DFT results

We ran HSE06 on CsBr2 (1 1 0) (space group I4/mmm, #139) (film 13.8 angstroms in thickness) and found that its ⟨d_NN⟩ is 2.996 Å, its film thickness measured between the outermost atomic centers is 10.73 Å and its minimum nearest-neighbour distance is 2.404 Å.
When the (11-20) surface of PdAuIn (space group R-3m) (4.4 Å film) is calculated with HSEsol+SOC (remark: doubtful: it includes the strain energy of another functional's geometry), the surface energy per unit area is 0.94 J m-2.
We ran SevenNet-0 (machine-learned potential) on K3H2F (space group P-3m1, #164) and found that its Voigt–Reuss–Hill shear modulus is 11.17 GPa, its modulus of elasticity (Hill average) is 29.03 GPa, its C11 is 39.03 GPa, its C12 is 17.26 GPa, its C13 is 16.55 GPa and its C33 is 38.66 GPa.
We ran PBEsol on Zr substituting for V in VCoAs (space group Pnma) (1 in 8) and found that its unit cell dimension a is 5.990 Å, its lattice constant b is 3.681 Å, its unit cell dimension c is 6.889 Å, its average distance from the dopant site to its 15 nearest neighbors is 2.842 Å and its relative change in volume per atom is 2.526 %.
When W substituting for Pu in PuCoAl (space group P-62m) (1 in 9) is calculated with LDA (remark: doubtful), the density of states within about 0.4 eV of the Fermi energy is 1.945 states/eV per atom, the spin polarization near the Fermi level is 62.42 %, the cell spin magnetic moment is 34.97 μ_B and the largest local magnetic moment (spin contribution) is 4.473 μ_B.
We ran PET-OMAD-S (machine-learned potential) on VW2Si6 (space group C222, #21) and found that its volume per atom is 13.0 A^3/atom.
We ran HSE06 on Ti6C3O2 (1 1 0) (space group C2/m, #12) (film 4.3 angstroms in thickness) (remark: doubtful: it includes the strain energy of another functional's geometry) and found that its surface energy per unit area is 2.79 J m-2.
When a sheet of PdSeS (space group P3m1) (2 layers) is calculated with LDA, the calculated band gap is 0.00 eV. When bulk PdSeS (PdS2 type) is measured, the band gap is 0.65 eV.
We ran r²SCAN+rVV10 on BaZrO3 (space group R-3, #148) and found that its directional harmonic mean hole mass ⟨1/m_h*⟩⁻¹ is 2.974 m0.
We ran r²SCAN+rVV10 on AlGaTe5 (space group Cmc2_1, #36) (remark: doubtful: two programs disagree under rev-vdW-DF2) and found that its m_e* is 0.28 m0.
When double perovskite Cs2NaYCl6 is calculated with HISS, the calculated largest spacing between adjacent energy levels near the Fermi level is 7.283 eV and the calculated electronic gap between occupied and empty levels is 7.283 eV.
We ran PET-OMat-S (machine-learned potential) on Zr4ZnInC2 (space group P-6m2, #187) and found that its C44 is 46.60 GPa, its ν_H is 0.254, its polycrystalline longitudinal elastic wave velocity v_l is 5.310 km s⁻¹, its polycrystalline transverse sound velocity is 3.049 km s⁻¹ and its Debye temperature from elastic constants is 385.9 K.
When Ge4P5N3 (space group R3, #146) is calculated with WC, the density of states within about 0.4 eV of the Fermi energy is 0.220 states/eV per atom.
When Na10CuAgAs4 (space group P2/m, #10) is calculated with HSE06, the median energy of optical transitions is 3.856 eV.
When FrNa2AsS4 (1 0 0) (space group I-42m, #121) (film 10.8 angstroms in thickness) is calculated with HSE06, the surface energy per unit area is 0.23 J m-2.
When a (010)-oriented slab of PtNi2 (t ≈ 11 Å, outermost Ni atoms replaced with Pd) is calculated with HISS (remark: doubtful: the cells may be in different spin or electronic states, so their differences needn't come from the stated change), the electron work function is 5.18 eV.
We ran HSE06 on Ti3VC2N2 (space group Cm, #8) (remark: doubtful: it includes the strain energy of another functional's geometry) and found that its enthalpy of formation is -1.30 eV/atom.
When Hf2S (10-11) (space group P6_3/mmc, #194) (film 5.6 angstroms in thickness) is calculated with PBEsol, the density of states within about 0.2 eV of the Fermi energy is 0.887 states/eV per atom.
We ran WC on neutral V_As in ordered In0.75Ga0.25P0.75As0.25 (space group P3m1, #156) (32-atom supercell, elemental reference states) (remark: doubtful: it includes the strain energy of another functional's geometry) and found that its energy of formation is 2.03 eV.
When C substituting for N (site 2 of 7) in Al3B4N7 (space group R3m) (4.76% C) is calculated with HSE03, the calculated largest spacing between adjacent energy levels near the Fermi level is 2.566 eV, the calculated electronic gap between occupied and empty levels is 0.885 eV, the cell spin magnetic moment is 1 μ_B and the largest local magnetic moment (spin contribution) is 0.332 μ_B.
When LiTlZnSe2 (space group P3m1) is calculated with DD-r²SCANH, the calculated largest spacing between adjacent energy levels near the Fermi level is 1.772 eV and the calculated electronic gap between occupied and empty levels is 1.772 eV.
We ran GAM on Ni5In (space group Cmmm, #65) and found that its magnetic moment is 0.29 μ_B/atom.
We ran r²SCAN on a neutral B interstitial in Hf4CuGa (space group P4/mcc) (24-atom cell) and found that its density of states within about 0.4 eV of the Fermi energy is 0.901 states/eV per atom.
When neutral S_Se (site 5 of 5) in ordered ZnS0.125Se0.875 (space group Cm, #8) (32-atom supercell, elemental reference states) is calculated with r²SCAN+SOC (remark: doubtful: it includes the strain energy of another functional's geometry), the energy of formation is -0.26 eV.